Crystal; Space group; Case; Functional; Remark; Result
MgCd3Hg3S7; P1; -; GGA-PBEsol; -; "computed maximum gap around the Fermi energy 0.434 eV; computed HOMO-LUMO gap 0.434 eV"
AgCr4MnSe8; I-4m2; -; r²SCAN; -; "lattice constant a 7.542 Å; lattice parameter c 10.65 Å"
AuSnBi; P3m1; Sb substitutional on Sn (SbSn), 1/9 substitution; rMS-RPBEl; -; density of states N(E) averaged over approximately E_F ± 0.4 eV 0.500 states/eV per atom
AuBi; P63/mmc; -; HSEsol; -; density of states N(E) averaged over approximately E_F ± 0.4 eV 0.322 states/eV per atom
Cr2TiO4; C2/c; Nb substitutional on Ti (NbTi), 1/4 substitution; PBE0; doubtful; computed maximum gap around the Fermi energy 2.179 eV
CaZnO2; P3121; (10-10) surface, 6.3 Å film; r²SCAN; -; IP 4.9 eV
MgNi2In4(10-11) slab; R-3m; 3.7-Å-thick slab; DFT-LDA; doubtful: it includes the strain energy of another functional's geometry; surface energy per unit area 1.0 J m⁻²
URuB4; Cmmm; (010) surface, 9.3 Å film; r²SCAN+rVV10; -; density of states N(E) averaged over approximately E_F ± 0.2 eV 0.927 states/eV per atom
SrCaTi2O6(100) slab; I-42m; 10.8-Å-thick slab; BEEF-vdW; -; computed E_g 2.6 eV
Ni6GeTe2(100) slab; I4mm; 3.7-Å-thick slab; HSE; doubtful: it includes the strain energy of another functional's geometry; surface energy per unit area 1.2 J m⁻²
LaY2Ni9; R-3m; -; r²SCAN; -; computed E_g 0.0 eV
CaAl2Se4; -; film with its surfaces parallel to the (100) planes, ~7 Å thick, indexed on the ordered crystal's axes; PBEsol+D3(BJ); -; E_vac − E_CBM 3.3 eV
BaCaSnP2; Cmc21; -; HSE; -; ΔH_f -0.9 eV atom⁻¹
Bi4SnSiO10; Cm; -; GGA-PBEsol; -; m_e* 0.54 m0
zinc-blende GaP; -; Ru substitutional on Ga (RuGa), 1/27 substitution; HSE; doubtful: it includes the strain energy of another functional's geometry; ΔE_sub 1.6 eV
Hf3Zr2SSe9; P3m1; neutral Se vacancy (site 7 of 9), 45-atom cell; r²SCAN+D3(BJ)-ATM; doubtful; "net spin magnetic moment per cell 0.158 Bohr magnetons; highest spin magnetic moment among all atomic sites 0.017 Bohr magnetons"
Nb2W5(10-11) slab; R-3m; 7.6-Å-thick slab; rev-vdW-DF2; -; density of states N(E) averaged over approximately E_F ± 0.2 eV 0.912 states/eV per atom
Cs2LaBiSe4; P2/m; -; HSE; -; computed E_g 2.3 eV
V2O5; Fdd2; neutral O vacancy (Vac_O) (site 3 of 3), 28-atom cell, O-rich growth conditions; MS2; doubtful: it includes the strain energy of another functional's geometry; defect formation energy 1.8 eV
MgCd2Te3; Cc; Pb substitutional on Cd (PbCd) (site 2 of 2), 1/12 substitution; GGA-PBEsol; -; ΔE_sub 0.8 eV
Mn2N; P-31m; neutral Mn vacancy (VMn), 27-atom cell, Mn-rich growth conditions; HSE; doubtful: it includes the strain energy of another functional's geometry; defect formation energy 0.3 eV
HfWSi2C4; P3m1; -; r²SCAN; -; density of states N(E) averaged over approximately E_F ± 0.4 eV 0.247 states/eV per atom
V2NiCu(110) slab; P4/mmm; 8.8-Å-thick slab; DFT-LDA; -; density of states N(E) averaged over approximately E_F ± 0.2 eV 1.172 states/eV per atom
LiGaSi2O6 clinopyroxene(001) slab; C2/c; 9.9-Å-thick slab; MVS; -; IP 6.7 eV